formula & system & theory & remark & oxygen-17 quadrupolar coupling C_Q [MHz] \\
\hline
non-crystalline InGaZnO$_4$ & O atom (bonded to 1 In, 1 Ga and 2 Zn; 3.82 Å from the defect) at interstitial H (charge -1; as H on metal; nearest metals In at 1.9 Å, Ga at 2.0 Å, Zn at 2.6 Å, Ga at 3.1 Å and Zn at 3.4 Å) & LAK on r²SCAN geometries & such values missed their lab check; a learned potential made the glass; usually not the lowest form at this charge; the sign means little, as η is near 1 & 2.21 \\